{"formula": "CaPd2Ga2", "sg": "P4/nmm", "xc": "r²SCAN", "unscreened plasma energy of the conduction electrons [eV]": 4.80, "unscreened plasma energy (minimum over polarisation directions) [eV]": 4.35, "lowest plasmon frequency [eV]": 11.16, "localised surface plasmon Q factor (−ε_1/ε_2) for 633 nm light": 1.3, "solar-weighted absorptance of an optically thick sample [%]": 27, "luminous transmittance T_lum for a 10 nm thin film [%]": 38}